Simulation summary

compound; symmetry; functional; remark; ΔEf [eV atom⁻¹]
hexagonal Zn₂MgS₃; P6₃mc, No. 186; PBEsol; -; -1.01
cubic CuCoMo₆; Pm3̄, No. 200; HSE06; doubtful: it includes the strain energy of another functional's geometry; 0.21
tetragonal InNbTiHf; P4mm, No. 99; r²SCAN; -; -0.18
monoclinic AgKO₂; C2/c, No. 15; MS1; -; -0.81
Ag3AlGa2O6; C2/m; HSE06; -; -1.53
Cs3Ag2Cl2Br3; I4/mmm; PBEsol; -; -1.34
MgBe2HgTe4; P-42m; r2SCAN+D3(BJ); -; -0.46
CdHg2ZnTe4; R3m; LDA; -; -0.25
TiSi3C4; R3m; vdW-DF-cx; -; -0.17
BaAu5; F-43m; LDA; -; -0.35
rhombohedral BiScCa₂O₆; R3̄, No. 148; r²SCAN; -; -2.65
GaAl3N2P2; P3m1; LDA; doubtful: it includes the strain energy of another functional's geometry; -0.65
hexagonal V₃Ti₂CN₄; P6̄m2, No. 187; LDA; doubtful: it includes the strain energy of another functional's geometry; -1.51
K2OsO2Br4; I4/mmm; MS0; -; -1.19
orthorhombic AlWO₄; Cmmm, No. 65; SCAN; -; -2.69
monoclinic ScAcK₂Se₄; P2/m, No. 10; r²SCAN; -; -1.94